Computed values

a GaAl₂AsSb₂(100) slab (I4̄m2) (8.5 Å slab) was studied in HISS (remark: doubtful: it includes the strain energy of another functional's geometry), where its surface energy σ equals 0.7 J/m². a KCaBrI₂(010) slab (P2₁/m) (9.2 Å slab) was studied in DFT-HSE06, where its theoretical Eg^dir equals 4.834 eV. Substitutional Ru on the Mn site (Ru_Mn) in MnGa₄ (R3̄m) (1 of 6 replaced) was studied in DFT-PBEsol, where its substitution energy equals 0.2 eV. Within DFT-r2SCAN, Au₄SnSiSb₂ (Imma) is found to have a density of states within about 0.4 eV of the Fermi energy of 0.397 states/eV per atom and a maximum zone-centre vibrational frequency of the computational cell of 212.9 1/cm. Within MGGAC, a (100) thin film of Ca₂MgPt₂ (roughly 9 angstroms thick) is found to have an E_vac − EF of 3.3 eV. Ba3SiGe2O9 (R-3m) was studied in DFT-HSE06, where its volume equals 13 Å^3/atom. Ta₂Al (I4₁/amd) was studied in BEEF-vdW (remark: doubtful: the average over energy may be far from the value at the Fermi level itself, and can even change the other way), where its density of states within about 0.4 eV of the Fermi energy equals 0.519 states/eV per atom. Within DFT-PBEsol, TiMo2Al (F-43m) is found to have a density of states within about 0.4 eV of the Fermi energy of 0.897 states/eV per atom. Substitutional Si on the C site (Si_C) (site 2 of 2) in Zr₅NbC₆ (C2/m) (1 of 18 replaced) was studied in SevenNet-l3i5 (machine-learned potential), where its substitution energy equals 2.1 eV. Within SCAN+rVV10, a Zr₂IrPtSi₂(100) slab (Pmn2₁) (3.9 Å slab) is found to have an E_vac − EF of 4.3 eV. Co₂Sb₂TeS (P2₁) was studied in DFT-HSE06 (remark: doubtful: it includes the strain energy of another functional's geometry), where its formation energy referenced to the P21/c phases of CoSbS and CoSbTe equals 64.06 meV/atom. HfCuSn (I4/mmm) was studied in WC, where its density of states within about 0.4 eV of the Fermi energy equals 0.379 states/eV per atom.